Calculated properties

HgCd2S3 [Cc], S on Cd's site, site 4a at 0.0 0.25 0.5 by r2SCAN+rVV10 with HSE06 band edges (remark: further charges may be stable) → unpaired electron number in the q = +2 state 0.00, unpaired electron number in the q = +1 state 1, unpaired electron number in the q = 0 state 0.00
V$_2$W$_5$ [C2/m, monoclinic], (401) face, outermost layer V$_2$W$_5$, subsurface V$_2$W$_5$ by DFT (r2SCAN) → isotropic part of the surface stress tensor (positive for tension) 4.5 N/m
Ca$_4$PNSe [Cmcm, orthorhombic], (001) face, outermost layer a half-occupied layer of Ca, subsurface Ca$_2$PNSe, from the bulk band edges by DFT (r2SCAN) → CBM depth below vacuum 0.85 eV
BaCu$_2$S$_2$ [I4/mmm, tetragonal], (103) face, outermost layer Cu, subsurface S, from the bulk band edges by DFT (r2SCAN) → VBM depth below vacuum 3.89 eV
tetragonal rutile tin dioxide, nitrogen replacing oxygen paired with hydrogen in an interstitial position (N$_{O}$–H$_{i}$) by PBE0 → binding energy of the complex for N$_{O}$[+1] + H$_{i}$[+1] ⇌ (N$_{O}$–H$_{i}$)[+2] (energy released on pairing) 0.26 eV, binding energy of the complex for N$_{O}$[0] + H$_{i}$[+1] ⇌ (N$_{O}$–H$_{i}$)[+1] (energy released on pairing) 0.07 eV, binding energy of the complex for N$_{O}$[-1] + H$_{i}$[+1] ⇌ (N$_{O}$–H$_{i}$)[0] (energy released on pairing) 1.94 eV
barium hexafluoroarsenate (Ba(AsF$_6$)$_2$) [P1, triclinic], (001) face, outermost layer F, subsurface F and F, from the bulk band edges by r2SCAN+rVV10 → CBM depth below vacuum 4.83 eV
RbUO$_3$Cl [P2$_1$/m, monoclinic], (001) face, outermost layer Cl, subsurface RbO by DFT (r2SCAN) → displacement of surface chlorine atoms away from the middle of the slab -0.12 Å
cinnabar-type mercury selenide, arsenic replacing selenium (As$_{Se}$) by r2SCAN+rVV10 with HSE06 band edges (remark: further charges may be stable) → PL band width W(300 K) for electron capture by the 0 state 0.28 eV
monoclinic zirconia, tantalum in an interstitial position (Ta$_{i}$) by r2SCAN with HSE06 band edges (remark: further charges may be stable) → unpaired electron number in the q = +5 state 0.00, unpaired electron number in the q = +4 state 1, unpaired electron number in the q = +2 state 1, unpaired electron number in the q = +1 state 0.00
m-hafnium oxide, carbon replacing oxygen paired with carbon replacing oxygen (C$_{O}$–C$_{O}$) by PBE0 (remark: C_O–C_O(+4) has rearranged away from the named sites; a level of C_O–C_O may be missing) → (+2/+4) transition level above the valence band 2.26 eV
barium aluminum niobate (Ba$_2$AlNbO$_6$) [Fm-3m, cubic], silicon replacing aluminum (Si$_{Al}$) by r2SCAN with HSE06 band edges (remark: further charges may be stable) → emission bandwidth at 300 K for hole capture by a center of charge 0 0.63 eV
Si2(CN2)N2 [Aea2], Zr on C's site, in equilibrium with the phases into which the crystal would decompose by r2SCAN with HSE06 band edges (remark: further charges may be stable) → formation energy at the VBM for charge state +2 1.99 eV, formation energy at the VBM for charge state +1 2.42 eV, formation energy at the VBM for charge state 0 4.32 eV
Ga$_{27}$As$_{26}$N [P1, triclinic], arsenic antisite on the gallium site (As$_{Ga}$), Wyckoff site 1a, (x, y, z) = (0.26, 0.52, 0.93), atomic chemical potentials minimizing the defect formation energy by r2SCAN with HSE06 band edges (remark: further charges may be stable) → formation energy with the Fermi level at midgap 2.64 eV
La$_2$MgNiO$_6$ [R-3, rhombohedral], magnesium antisite on the nickel site (Mg$_{Ni}$) by r2SCAN with HSE06 band edges (remark: further charges may be stable) → (-2/-1) double acceptor level above the valence band 1.02 eV, (-2/-1) double acceptor level below the conduction band 1.65 eV
Tb$_3$InS$_6$ [Pnnm, orthorhombic], (100) face, outermost layer S, subsurface a half-occupied layer of Tb, TbS and 2 S, from the bulk band edges by DFT (r2SCAN) (remark: 4f levels left out) → VBM depth below vacuum 5.85 eV
PaCCl [C2/m, monoclinic] by r2SCAN+rVV10 → distance between nearest carbon atoms 1.42 Å, nearest-neighbour bond length d(Pa–C) 2.27 Å, nearest-neighbour bond length d(Pa–Cl) 2.83 Å
SnRuTe [P2$_1$/c, monoclinic] by DFT (r2SCAN) → E_above_hull 21 meV per atom, cohesive energy per atom 4.20 eV per atom, density 8.78 g/cm³, formation energy per atom including spin-orbit coupling -0.251 eV per atom
perovskite bismuth indate [Pna2$_1$, orthorhombic], (110) face, outermost layer a half-occupied layer of Bi, subsurface a half-occupied layer of O, a half-occupied layer of Bi and 2 O by DFT (r2SCAN) → displacement of surface bismuth atoms away from the middle of the slab 0.13 Å
RbLiHfS$_3$ [Cmcm, orthorhombic], lithium antisite on the hafnium site (Li$_{Hf}$), in the growth regime where the defect forms most readily by r2SCAN with HSE06 band edges (remark: further charges may be stable) → formation energy at the VBM for charge state -1 2.87 eV, formation energy at the VBM for charge state -3 4.95 eV
Ba$_6$PtP [C2/m, monoclinic] by r2SCAN+rVV10 → bulk layer spacing d 6.97 Å, shortest interlayer contact 4.80 Å
BN [F-43m], Si on B's site next to Si on B's site by DFT (r2SCAN) → lowest energy found at a separation of 3.61 Å relative to the nearest-neighbor pair (charge state +2) -0.30 eV
6H-perovskite Ba$_3$YIr$_2$O$_9$ by DFT (r2SCAN) → nearest-neighbour bond length d(Ir–O) 1.96 Å, nearest-neighbour bond length d(Y–O) 2.20 Å, nearest-neighbour bond length d(Ba–O) 2.90 Å
Mg$_2$Cd$_3$Se$_5$ [I-4m2, tetragonal], (001) face, outermost layer a half-occupied layer of Cd, subsurface Se and Cd, from the bulk band edges by hybrid DFT (HSE06) → CBM depth below vacuum 3.86 eV
DyNbO4 [I41/a], F on O's site by hybrid DFT (HSE06) (remark: 4f levels left out) → (0/+1) donor level above the valence band 3.98 eV, (0/+1) donor level below the conduction band 1.48 eV
HgCdS2 [Pmn21], N on S's site, site 2a at 0 0.42 0.12 by r2SCAN+rVV10 with HSE06 band edges → unpaired electron number in the q = +3 state 2, unpaired electron number in the q = +2 state 1, unpaired electron number in the q = +1 state 0.00, unpaired electron number in the q = -1 state 0.00
wurtzite ZnO [P63mc], Cu on Zn's site next to interstitial Zn by hybrid DFT (HSE06) (remark: Cu_Zn–Zn_i(+2) has rearranged away from the named sites) → binding energy of the complex for Fermi energy at the valence band edge (energy released on pairing) 0.40 eV
Cd$_2$Mn$_3$O$_8$ [C2/m, monoclinic], (100) face, outermost layer Cd, subsurface 4 O, from the bulk band edges by r2SCAN+U → VBM depth below vacuum 5.09 eV
LiSr2NH2 [Pnma], (101) surface, ending in SrH over H by DFT (r2SCAN) → displacement of surface hydrogen atoms away from the middle of the slab -0.12 Å, displacement of surface strontium atoms away from the middle of the slab -0.15 Å
Zr$_2$Pt$_2$GaSb [I-42d, tetragonal], missing gallium atom (V$_{Ga}$), in the growth regime where the defect forms most readily by r2SCAN with HSE06 band edges (remark: further charges may be stable) → formation energy with the Fermi level at midgap 2.91 eV
CuAuGa$_2$O$_4$ [P-6m2, hexagonal], missing copper atom (V$_{Cu}$), in the growth regime where the defect forms most readily by r2SCAN with HSE06 band edges → formation energy with the Fermi level at midgap 0.23 eV
In(SeO$_3$)(OH) [P-1, triclinic], tin replacing indium (Sn$_{In}$), 2i site at (0.31, 0.69, 0.49), under the growth conditions most favorable for the defect by r2SCAN with HSE06 band edges (remark: further charges may be stable) → formation energy at the VBM for charge state +1 -1.99 eV
RhSn2 [Cmce], neutral Sn vacancy, site 8f at 0 0.16 0.66, Sn-rich by DFT (r2SCAN) → E$_f$ (unrelaxed) 2.34 eV, net magnetic moment change Δμ 0.0 μ_B